DFT results

GdIn3 [Pm-3m]
functional: revPBE
remark: in its own antiferromagnetic order
net magnetic moment: 0.00 μB/atom